First-principles data

ωB97X-D3(BJ) predicts that the product complex of the gas-phase ligand exchange Ni(acac)2 + Al(CH3)2Cl → Ni(acac)Cl + Al(acac)(CH3)2 (triplet; acac: acetylacetonate) has a separation of the aluminum and oxygen atoms between which the reaction forms a bond of 1.86 angstrom and a MBO of the Al–O bond that forms in the reaction of 0.57.
ωB97X-D3(BJ) predicts that the reactant complex of the gas-phase ligand exchange Cu(acac)2 + Al(CH3)3 → Cu(acac)(CH3) + Al(acac)(CH3)2 (doublet; acac: acetylacetonate) has a separation of the aluminum and oxygen atoms between which the reaction forms a bond of 1.96 angstrom and a MBO of the Al–O bond that forms in the reaction of 0.39.
ωB97X-D3(BJ) gives the transition state of the gas-phase ligand exchange Rh(acac)(cod) + Al(CH3)2Cl → Rh(cod)Cl + Al(acac)(CH3)2 (singlet path, step 2 of 2; acac: acetylacetonate, cod: 1,5-cyclooctadiene) a separation of the aluminum and oxygen atoms between which the reaction forms a bond of 1.87 angstrom and a MBO of the Al–O bond that forms in the reaction of 0.70.
ωB97X-D3(BJ) gives the product complex of the gas-phase ligand exchange Al(CH3CH(CH3)O)(CH3)2 + SiCl(CH3)3 → Al(CH3)2Cl + Si(CH3)3(OCH(CH3)2) (singlet state) a d(Al–O) for the bond broken by the reaction of 1.95 angstrom, an aluminum-oxygen bond order from Mayer analysis for the bond that the reaction breaks of 0.47, a d(Si–Cl) for the bond broken by the reaction of 3.71 angstrom, a silicon-chlorine bond order from Mayer analysis for the bond that the reaction breaks of 0.03, a separation of the aluminum and chlorine atoms between which the reaction forms a bond of 2.17 angstrom and a MBO of the Al–Cl bond that forms in the reaction of 0.99.
ωB97X-D3(BJ) predicts that the product complex of the gas-phase ligand exchange Ti(CH3CH(CH3)O)4 + Al(CH3)3 → Ti(CH3CH(CH3)O)3(CH3) + Al(CH3CH(CH3)O)(CH3)2 (singlet state) has a separation of the aluminum and oxygen atoms between which the reaction forms a bond of 1.82 angstrom and a MBO of the Al–O bond that forms in the reaction of 0.61.
B3LYP-D4/C-PCM gives the intermediate for Al-O bond breaking in Al2O3 wet etching by aqueous F⁻ (cluster model AlCl2(H2O)-OAl(OH)2(H2O)) (3 further explicit waters, etchant at 1 mol/L, a path on which the metal first binds the new group; at this point: with the bond whole and a new group other than water on the metal) an Al–O distance to the leaving group of 1.930 angstrom, an Al-F bond length (entering group) of 1.779 angstrom and an angle between the newly bound group and the leaving group at the reaction center of 89 degrees.
ωB97X-D3(BJ) gives the post-reaction complex of the ligand exchange Ta(CH$_{3}$O)$_{2}$(CH$_{3}$)$_{3}$ + Al(CH$_{3}$)$_{3}$ → Ta(CH$_{3}$O)(CH$_{3}$)$_{4}$ + Al(CH$_{3}$O)(CH$_{3}$)$_{2}$ in the gas phase (singlet state) a separation of the aluminum and oxygen atoms between which the reaction forms a bond of 1.83 angstrom and a MBO of the Al–O bond that forms in the reaction of 0.62.
ωB97X-D3(BJ) predicts that the transition state of the gas-phase ligand exchange Ir(acac)(CO)2 + AlH(CH3)2 → IrH(CO)2 + Al(acac)(CH3)2 (singlet path, step 1 of 2; acac: acetylacetonate) has a separation of the aluminum and oxygen atoms between which the reaction forms a bond of 1.91 angstrom and a MBO of the Al–O bond that forms in the reaction of 0.49.